With r2SCAN+rVV10, we obtain for the reaction In(CH3)2* → InCH3* + CH3* (decomposition of an adsorbed fragment; the group's CH3 moves to a surface Al atom that is three or more bonds from its site, and its In atom bonds to a surface N atom that is two bonds from its site) at two bonded surface atoms (Al-H and N-In(CH3)2) on (101̄0) surface of AlN, otherwise clean (1.23 nm² surface cell) a newly formed C–Al bond distance in the final state of 2.00 Å and a newly formed In–N bond distance in the final state of 2.44 Å.